rev-vdW-DF2 run on Mo(PF2) adsorbed on Mo(110) (remark: some starts fell apart, so it may be short-lived) finished: shortest bond from adsorbate Mo to surface Mo = 2.44 Å, shortest bond from adsorbate P to surface Mo = 2.42 Å, Mo-P bond length within the adsorbate = 2.47 Å, longest F-P bond length within the adsorbate = 1.66 Å
rev-vdW-DF2 run on MoON adsorbed on the Mo/N-terminated (001) surface of β-Mo2N finished: shortest bond from adsorbate Mo to surface Mo = 2.51 Å, shortest bond from adsorbate N to surface Mo = 2.07 Å, shortest bond from adsorbate O to surface Mo = 2.02 Å, Mo-N bond length within the adsorbate = 1.82 Å, Mo-O bond length within the adsorbate = 1.84 Å